Computed values

Task: estimate the r²SCAN with HSE06 band edges result for interstitial Ti in ScAl7N8 in Cm (an ordered alloy) (remark: a lower state may be missing; less sure for a partly filled d or f shell; the host's gap may be too narrow).
Answer: transition level ε(+2/+1) measured from the VBM 3.74 eV, transition level ε(+2/+1) measured down from the CBM 1.61 eV, transition level ε(+1/0) measured from the VBM 4.70 eV, transition level ε(+1/0) measured down from the CBM 0.65 eV, transition level ε(0/−1) measured from the VBM 5.10 eV and transition level ε(0/−1) measured down from the CBM 0.25 eV

Q: What does optB88-vdW//rev-vdW-DF2 give for RuH2 adsorbed on Al-terminated RuAl(100) (remark: the same calculation in rev-vdW-DF2 missed its lab check)?
A: The formation energy using bulk ruthenium and the gas-phase H<sub>2</sub> molecule as references is -0.04 eV.